{"compound": "WRe2S5Te", "space_group": "P3m1", "method": "r²SCAN+D3(BJ)", "lowest optical-branch frequency at the BZ center (negative for an imaginary mode) [1/cm]": 18.17}
{"compound": "ZnAlPS", "space_group": "R3m", "method": "PET-OMat-S (machine-learned potential)", "lowest optical-branch frequency at the BZ center (negative for an imaginary mode) [1/cm]": 88.32}
{"compound": "trigonal KLiCdO₂", "space_group": "P3m1, trigonal", "method": "GGA-PBEsol", "lowest optical-branch frequency at the BZ center (negative for an imaginary mode) [1/cm]": 100.0}
{"compound": "tetragonal Zn₄S₂SeTe", "space_group": "I-42m, tetragonal", "method": "PET-MAD-S 1.6 (machine-learned potential)", "lowest optical-branch frequency at the BZ center (negative for an imaginary mode) [1/cm]": 79.72, "average lattice thermal conductivity at 300 K [W/m-K]": 14.14, "lattice thermal conductivity κ_⊥ (normal to c) at 300 K [W/m-K]": 14.81, "κ_L,c(300 K) [W/m-K]": 12.79, "mean phonon thermal conductivity κ_ph at 300 K, excluding phonon-isotope scattering [W/m-K]": 14.78}
{"compound": "HfZr4", "space_group": "Immm", "system": "+1% biaxial strain in the (010) plane", "method": "PET-MAD-S 1.6 (machine-learned potential)", "lowest optical-branch frequency at the BZ center (negative for an imaginary mode) [1/cm]": 72.47}
{"compound": "tetragonal TiS₂", "space_group": "P4₂/mnm, tetragonal", "system": "at 2 GPa", "method": "DFT-LDA", "lowest optical-branch frequency at the BZ center (negative for an imaginary mode) [1/cm]": 40.07}
{"compound": "cubic TiTe₂", "space_group": "Fd-3m, cubic", "method": "MACE-MPA-0 (machine-learned potential)", "lowest optical-branch frequency at the BZ center (negative for an imaginary mode) [1/cm]": 63.84}
{"compound": "trigonal SnB₂O₃Br₂", "space_group": "P31m, trigonal", "method": "vdW-DF2", "lowest optical-branch frequency at the BZ center (negative for an imaginary mode) [1/cm]": -116.7}
{"compound": "rhombohedral SrMgCu₂", "space_group": "R3m, rhombohedral", "method": "GGA-PBEsol", "lowest optical-branch frequency at the BZ center (negative for an imaginary mode) [1/cm]": 83.46, "phonon contribution to the basal-plane electrical resistivity at 300 K [μΩ cm]": 10.96, "ρ_ph(300 K) along c [μΩ cm]": 23.17, "EPC constant λ": 0.324, "electron mean free path at 300 K [nm]": 11.73}
{"compound": "TaPd5", "space_group": "Cmmm", "method": "SevenNet-l3i5 (machine-learned potential)", "lowest optical-branch frequency at the BZ center (negative for an imaginary mode) [1/cm]": 77.78}
{"compound": "HBr phase III", "space_group": "Cmc21", "system": "at 1.5 GPa", "method": "r²SCAN+D3(BJ)", "lowest optical-branch frequency at the BZ center (negative for an imaginary mode) [1/cm]": 60.35}
{"compound": "MgZn2WN4", "space_group": "I-42m", "method": "PET-MAD-S 1.6 (machine-learned potential)", "lowest optical-branch frequency at the BZ center (negative for an imaginary mode) [1/cm]": 169.7, "average lattice thermal conductivity at 300 K [W/m-K]": 44.15, "lattice thermal conductivity κ_⊥ (normal to c) at 300 K [W/m-K]": 43.11, "κ_L,c(300 K) [W/m-K]": 46.23, "mean phonon thermal conductivity κ_ph at 300 K, excluding phonon-isotope scattering [W/m-K]": 46.37}
{"compound": "rhombohedral MgGa₂Se₄", "space_group": "R-3m, rhombohedral", "method": "r²SCAN+D3(BJ)", "lowest optical-branch frequency at the BZ center (negative for an imaginary mode) [1/cm]": 35.94}
{"compound": "tetragonal AuSiP₂", "space_group": "P-4m2, tetragonal", "method": "DFT-LDA", "lowest optical-branch frequency at the BZ center (negative for an imaginary mode) [1/cm]": 97.02}
{"compound": "OsTlOCl4", "space_group": "C2/m", "system": "+3% biaxial strain in the (100) plane", "method": "rVV10", "lowest optical-branch frequency at the BZ center (negative for an imaginary mode) [1/cm]": 31.96}
{"compound": "MnZnSi", "space_group": "I4/mmm", "method": "PET-OMat-S (machine-learned potential)", "lowest optical-branch frequency at the BZ center (negative for an imaginary mode) [1/cm]": 67.85}
{"compound": "trigonal In₃Al₂GaSb₆", "space_group": "P31m, trigonal", "system": "+0.75% biaxial strain in the (0001) plane", "method": "GGA-PBEsol", "lowest optical-branch frequency at the BZ center (negative for an imaginary mode) [1/cm]": 33.59}
{"compound": "NiAgCu2", "space_group": "P4mm", "method": "MACE-MPA-0 (machine-learned potential)", "lowest optical-branch frequency at the BZ center (negative for an imaginary mode) [1/cm]": 96.79}
{"compound": "cubic KTlGeCl₆", "space_group": "F-43m, cubic", "system": "on the lattice of CsKGeCl6", "method": "vdW-DF", "lowest optical-branch frequency at the BZ center (negative for an imaginary mode) [1/cm]": 16.46}
{"compound": "tetragonal ordered MgS₀.₅Se₀.₅", "space_group": "I-42d, tetragonal", "system": "-3% biaxial strain in the (001) plane", "method": "r²SCAN", "lowest optical-branch frequency at the BZ center (negative for an imaginary mode) [1/cm]": 89.24, "average lattice thermal conductivity at 300 K [W/m-K]": 13.74, "lattice thermal conductivity κ_⊥ (normal to c) at 300 K [W/m-K]": 13.58, "κ_L,c(300 K) [W/m-K]": 14.04, "mean phonon thermal conductivity κ_ph at 300 K, excluding phonon-isotope scattering [W/m-K]": 14.44}
{"compound": "tetragonal Hf₂Ti₂O", "space_group": "P4/mmm, tetragonal", "system": "+1% uniaxial strain along [110]", "method": "PET-OMAD-S (machine-learned potential)", "lowest optical-branch frequency at the BZ center (negative for an imaginary mode) [1/cm]": 124.1}
{"compound": "trigonal BeZn₃Te₄", "space_group": "P3m1, trigonal", "method": "GGA-PBEsol", "lowest optical-branch frequency at the BZ center (negative for an imaginary mode) [1/cm]": 35.37, "average lattice thermal conductivity at 300 K [W/m-K]": 14.94, "lattice thermal conductivity κ_⊥ (normal to c) at 300 K [W/m-K]": 16.11, "κ_L,c(300 K) [W/m-K]": 12.60, "mean phonon thermal conductivity κ_ph at 300 K, excluding phonon-isotope scattering [W/m-K]": 15.57}
{"compound": "tetragonal LaRhP", "space_group": "I4₁md, tetragonal", "method": "GGA-PBEsol", "lowest optical-branch frequency at the BZ center (negative for an imaginary mode) [1/cm]": 84.86}
{"compound": "orthorhombic CaPd₂AsP₃", "space_group": "Imm2, orthorhombic", "system": "+2.4% biaxial strain in the (001) plane, other dimensions held", "method": "GGA-PBEsol", "lowest optical-branch frequency at the BZ center (negative for an imaginary mode) [1/cm]": 18.19}
{"compound": "orthorhombic Hf₃NbN₄", "space_group": "Pmmm, orthorhombic", "method": "GGA-PBEsol", "lowest optical-branch frequency at the BZ center (negative for an imaginary mode) [1/cm]": 116.3}
{"compound": "tetragonal Sr₅Ga", "space_group": "P4/mmm, tetragonal", "method": "GGA-PBEsol", "lowest optical-branch frequency at the BZ center (negative for an imaginary mode) [1/cm]": 35.49}
{"compound": "rhombohedral TaNb₂Au₆", "space_group": "R-3m, rhombohedral", "system": "at 4 GPa", "method": "r²SCAN", "lowest optical-branch frequency at the BZ center (negative for an imaginary mode) [1/cm]": 53.03}
{"compound": "cubic perovskite CaZrO₃", "method": "HSE", "lowest optical-branch frequency at the BZ center (negative for an imaginary mode) [1/cm]": -168.0}
{"compound": "monoclinic K₃AgBr₃I", "space_group": "Cm, monoclinic", "method": "r²SCAN", "lowest optical-branch frequency at the BZ center (negative for an imaginary mode) [1/cm]": 34.25, "average ε_∞": 2.854, "directionally averaged long-wavelength refractive index": 1.689}
{"compound": "CoAgTe4", "space_group": "P2/m", "system": "at 1 GPa", "method": "r²SCAN", "lowest optical-branch frequency at the BZ center (negative for an imaginary mode) [1/cm]": 60.76}
{"compound": "double perovskite NaLa₂TaO₆", "system": "+1.5% shear strain between [010] and [100]", "method": "GGA-PBEsol", "lowest optical-branch frequency at the BZ center (negative for an imaginary mode) [1/cm]": 58.06}
{"compound": "orthorhombic ZnBiI", "space_group": "Cmcm, orthorhombic", "system": "+1.6% uniaxial strain along [001], other dimensions held", "method": "r²SCAN+D3(BJ)", "lowest optical-branch frequency at the BZ center (negative for an imaginary mode) [1/cm]": 14.27}